First-principles data

With PBE+D3(BJ), we obtain for 1T-SnSSe a calculated min. direct gap of 1.241 eV.
Calculations on BiAu2SbS4 in Cc with r²SCAN yield a calculated min. direct gap of 1.813 eV.
Calculations on otavite (cadmium carbonate) in R-3c with HSE06 yield a calculated min. direct gap of 5.606 eV.
Calculations on In2GaAl3N6 in Cm (+1.6% uniaxial strain along [010]) with PBE0@PBE yield a calculated min. direct gap of 3.193 eV.
Calculations on ordered Si0.5Ge0.5 in P-6m2 (-1.5% biaxial strain in (10-10), no Poisson relaxation) with HSE06@PBE yield a calculated min. direct gap of 1.025 eV.
With PBE, we obtain for Ti2ZrGeO8 in P-1 a calculated min. direct gap of 1.431 eV.
With PBEsol, we obtain for LiNbO3-type manganese titanate a calculated min. direct gap of 0.852 eV.
Calculations on Sn2ZnO3 in C2/m with HSE06@PBE yield a calculated min. direct gap of 2.407 eV.